Simulation summary

* AgSc$_{2}$Si$_{2}$ [P4/mbm]: GGA-PBEsol density of states N(E) averaged over approximately E$_{F}$ ± 0.2 eV 0.500 states/eV per atom, G$_{VRH}$ 69.41 GPa, VRH Young's modulus 171.8 GPa, C$_{11}$ 179.5 GPa, C$_{12}$ 66.64 GPa, C$_{13}$ 80.29 GPa